DFT results

According to PBEsol, ZrAl3-type Pd3Tl (I4/mmm) (r2SCAN structure) has a ballistic-limit conductance per cross-sectional area, current crossing the (001) plane of 0.164 ×10¹⁵ S/m², a ballistic-limit conductance per cross-sectional area, current crossing the (100) plane of 0.189 ×10¹⁵ S/m², a ballistic-limit conductance per cross-sectional area, current crossing the (110) plane of 0.184 ×10¹⁵ S/m², a ballistic-limit conductance per cross-sectional area, current crossing the (101) plane of 0.187 ×10¹⁵ S/m² and a ballistic-limit conductance per cross-sectional area, current crossing the (111) plane of 0.186 ×10¹⁵ S/m².
According to PBEsol, the hcp Ru(0001) / D023 Al3Zr(114) junction (listed from the bottom up, matched at 28:3 surface cells, strained by up to 1.1%, each crystal's close-packed rows turned from the last one's by 13°) (remark: the same calculation in r2SCAN missed its lab check; an idealized interface) has an interfacial work of adhesion, Al₃Zr overlayer on Ru of 4.07 J m⁻².
According to rev-vdW-DF2, atomic Si adsorbed on Si-terminated CoSi2(111) has a net charge of the adsorbed species by Bader analysis of 0.23 e, a ΔΦ upon adsorption (1 adsorbate per 1.12 nm²) of -0.12 eV and a wavenumber of the stiffest harmonic adsorbate mode of 194 1/cm.
At the r2SCAN-D4//PBE0-D3(BJ) level, gaseous [MoI4]2 (remark: a ground state's spin is unsure) shows an energy of the broken-symmetry singlet relative to the quintet of 1.5 kJ/mol.
According to LDA, Hf₀.₅Zr₀.₅O₂ (Pca2₁) ((001) layer, +1% biaxial strain, one quasi-random Hf₁₆Zr₁₆O₆₄ structure, lowest polarization-inversion path found with no constraint on the path, 32 formula units) (remark: not checked against measurements; the path passes a structure below both polar states; the saddle is unconfirmed) has an energy barrier to polarisation reversal, ΔEb of 35.8 meV per formula unit.
At the transition-state theory on rev-vdW-DF2//r2SCAN+rVV10 level, the reaction SiPh(OMe)3 → SiPh(OMe)2* + OMe* (SiPh(OMe)3 = trimethoxy(phenyl)silane) on amorphous HfO₂ surface with an OH density of 6.7 nm⁻² (in-plane cell area 1.19 nm², pressure of the gas 10 Pa) (remark: this method missed its lab check on sticking probabilities; a lower path may exist; a proton moves first, over the path's highest saddle; includes a surface proton's move; one patch of a glass that a learned potential made; other bonds change too) shows a log10 of the rate constant from the adsorbed state in s⁻¹ at 250 °C of 12.5.
At the transition-state theory on r2SCAN+rVV10 level, the reaction RuO4 → RuO3* + O* at a full inhibitor layer of HCOOH (bound by HCOOH → CHO2* + ½ H2; 7.6 per nm²) on pristine Ru(0001) (in-plane cell area 1.57 nm², pressure of the gas 10 Pa) (remark: not checked against measurements; from a constrained structure, not a true saddle; other bonds change too; the product can fall back, so it assumes a further step that takes 1 s; the top may be a constrained point on the way into the layer; with estimated vibrations) shows a log10 of the net rate per site in s⁻¹ at 150 °C, ignoring competing reactions of -3.6, a log10 of the net rate per site in s⁻¹ at 250 °C, ignoring competing reactions of -2.9 and a log10 of the net rate per site in s⁻¹ at 350 °C, ignoring competing reactions of -3.1.
At the HSE06 level, oxygen vacancy near the a-Al₂O₃/a-InGaZnO₄ interface (at a depth of 4.3 Å in amorphous Al₂O₃ from interface 1, 4-fold coordinated by Al) (remark: one site in one model; one charge is only metastable; this method missed its lab check; includes rebonding) shows a vertical defect level above the valence band edge of amorphous InGaZnO₄, charge state 0 to +1 of 2.73 eV, a reorganization energy in the final charge state, q = 0 → +1 of 1.28 eV and an offset ΔQ of the potential energy minima in the configuration coordinate diagram, +1/0 of 4.0 amu^½ Å.
At the ωB97M-V/SMD//B3LYP-D4 with no outer waters level, the aqueous-phase association [MoOF₄(HF)] + HF ⇌ [MoF₆(H₂O)] (remark: not checked against measurements, and ωB97M-V/SMD's mean absolute error on binding constants is 8.1 log units) shows a log K at 25 °C of -17.8 and a ΔrG° at 25 °C of 101.8 kJ/mol.
According to ωB97X-D3(BJ), the reaction SiHCl₃(g) + SiH₄(g) → SiH₃SiHCl₂(g) + HCl(g) has a distance between the Si and Cl atoms of the reacting bond in the first reactant of 2.03 Å, a Mayer bond index for the Si-Cl bond that reacts in the first reactant of 1.22, a net charge on the Si atom in reactant 1 by Hirshfeld partitioning of 0.35 e, a second reactant's reacting H–Si bond length of 1.48 Å and a MBO of the reacting H–Si bond in reactant 2 of 0.96.
According to ωB97M-V//ωB97X-D3(BJ), the gas-phase dissociative electron attachment e⁻ + RhCp(C2H4)2 → Rh(C2H4)2⁻ + Cp (remark: not checked against measurements) has a 0 K thermochemical limit for the reaction of 2.43 eV.
According to CCSD(T)//PBE0-D3(BJ), the gas-phase reaction GeH2(PMe3) → GeH2 + PMe3 (remark: not checked against measurements) has a BDE_298 of 138.9 kJ/mol.